Calculated properties

compound; space group; method; result
tetragonal RhNiCa2Ge2; P-4m2, No. 115; r2SCAN; absorptive part ε2 of the interband dielectric function averaged from 800 to 2500 nm 23
monoclinic GeBr2; P21/c, No. 14; r²SCAN+rVV10; "mh* (∥ c) 1.5 m_0; hole effective mass along b 2.3 m_0; effective mass of holes normal to the (100) plane 15 m_0"
hexagonal VTa3B8; P6/mmm, No. 191; r2SCAN; K 281 GPa
PtCu5; Cm; r2SCAN; "average Bader volume per Pt atom 17.1 Å3; average Bader volume per Cu atom 11.3 Å3"